compound; space group; functional; result
LaMnNbO6; P312; PBEsol; "elastic constant C33 179.9 GPa; elastic constant C44 52.89 GPa; largest spin moment on one atom 2.511 μB; Poisson's ratio (Hill average) 0.340; longitudinal speed of sound in a polycrystal 6.374 km/s; transverse speed of sound in a polycrystal 3.137 km/s"
B₇P₂As₃Sb₂; R3m; PBEsol; "elastic constant C33 328.9 GPa; elastic constant C44 105.3 GPa; Poisson's ratio (Hill average) 0.161; Vickers hardness (empirical estimate) 17.66 GPa; longitudinal speed of sound in a polycrystal 7.549 km/s; transverse speed of sound in a polycrystal 4.800 km/s"
LaAuMgSb₂; P3m1; PBEsol; "elastic constant C33 64.32 GPa; elastic constant C44 8.20 GPa; Poisson's ratio (Hill average) 0.346; longitudinal speed of sound in a polycrystal 3.349 km/s; transverse speed of sound in a polycrystal 1.627 km/s; elastic Debye temperature 176.8 K"
Hf₄GaSi; I422; HSE06; "elastic constant C33 272.5 GPa; elastic constant C44 111.9 GPa; Poisson's ratio (Hill average) 0.211; longitudinal speed of sound in a polycrystal 4.774 km/s; transverse speed of sound in a polycrystal 2.889 km/s; elastic Debye temperature 354.3 K"
CsScS₂; P6₃/mmc; PBEsol; "elastic constant C33 109.9 GPa; elastic constant C44 29.84 GPa; Poisson's ratio (Hill average) 0.249; longitudinal speed of sound in a polycrystal 4.774 km/s; transverse speed of sound in a polycrystal 2.760 km/s; elastic Debye temperature 312.5 K"
CaAg₂In; P4/mmm; HSE06; "elastic constant C33 62.53 GPa; elastic constant C44 23.38 GPa; Poisson's ratio (Hill average) 0.317; longitudinal speed of sound in a polycrystal 3.355 km/s; transverse speed of sound in a polycrystal 1.736 km/s; elastic Debye temperature 203.8 K"
Ir₂Cd₃; P3̄m1; PBEsol; "elastic constant C33 290.5 GPa; elastic constant C44 29.43 GPa; Poisson's ratio (Hill average) 0.386; longitudinal speed of sound in a polycrystal 3.738 km/s; transverse speed of sound in a polycrystal 1.612 km/s; elastic Debye temperature 203.6 K"
ordered Na₀.₅Li₁.₅Te; P4̄m2; PBEsol+D3; "elastic constant C33 45.07 GPa; elastic constant C44 12.87 GPa; Poisson's ratio (Hill average) 0.269; longitudinal speed of sound in a polycrystal 3.613 km/s; transverse speed of sound in a polycrystal 2.032 km/s; elastic Debye temperature 233.3 K"
ordered Mg₀.₅Hg₀.₅O; R3̄m; optB88-vdW; "elastic constant C33 373.1 GPa; elastic constant C44 1.27 GPa; Poisson's ratio (Hill average) 0.386"
CaAg₃Ga₂; P6/mmm; PBEsol; "elastic constant C33 141.0 GPa; elastic constant C44 34.48 GPa; Drude plasma energy (mean over directions) 5.452 eV; Drude plasma energy (in the basal plane) 4.571 eV; Drude plasma energy (along c) 6.883 eV; resistivity times mean free path, ρλ (mean over directions) 13.44 10⁻¹⁶ Ω m²"
Cs2InScS4; P-3m1; HSE06; "elastic constant C33 97.50 GPa; elastic constant C44 23.11 GPa; Poisson's ratio (Hill average) 0.272; longitudinal speed of sound in a polycrystal 4.342 km/s; transverse speed of sound in a polycrystal 2.429 km/s; elastic Debye temperature 270.6 K"
CoNiW₂Sb₄; P3̄m1; PBEsol; "elastic constant C33 250.6 GPa; elastic constant C44 127.3 GPa; Poisson's ratio (Hill average) 0.290; longitudinal speed of sound in a polycrystal 4.773 km/s; transverse speed of sound in a polycrystal 2.595 km/s; elastic Debye temperature 328.0 K"
Na₂MnSnI₆; R3; PBEsol; "elastic constant C33 30.67 GPa; elastic constant C44 10.33 GPa; largest spin moment on one atom 4.448 μB; Poisson's ratio (Hill average) 0.331; longitudinal speed of sound in a polycrystal 2.620 km/s; transverse speed of sound in a polycrystal 1.318 km/s"
Ti₄RuCu₃; P4mm; PBEsol; "elastic constant C33 184.4 GPa; elastic constant C44 92.91 GPa; Poisson's ratio (Hill average) 0.338; longitudinal speed of sound in a polycrystal 5.660 km/s; transverse speed of sound in a polycrystal 2.800 km/s; elastic Debye temperature 388.1 K"
Ga2AlBSb4; P3m1; HSE06; "elastic constant C33 149.8 GPa; elastic constant C44 32.06 GPa; Poisson's ratio (Hill average) 0.238; Vickers hardness (empirical estimate) 5.838 GPa; longitudinal speed of sound in a polycrystal 4.621 km/s; transverse speed of sound in a polycrystal 2.709 km/s"
B₄N₂PAs; P3m1; PBEsol; "elastic constant C33 620.0 GPa; elastic constant C44 150.6 GPa; Poisson's ratio (Hill average) 0.201; Vickers hardness (empirical estimate) 22.94 GPa; longitudinal speed of sound in a polycrystal 10.02 km/s; transverse speed of sound in a polycrystal 6.134 km/s"